Simulation summary

- BeHF (space group I212121), -2% biaxial strain in the (100) plane: r²SCAN softest optical mode frequency at q = 0 (negative if unstable) 135.6 cm-1, orientationally averaged electronic relative permittivity ε$_{r}$,∞ 2.113, long-wavelength index of refraction (isotropic average) 1.454
- Ba1 Co1 O8 S2 (space group C2/m): PET-OMat-S (machine-learned potential) softest optical mode frequency at q = 0 (negative if unstable) 46.29 cm-1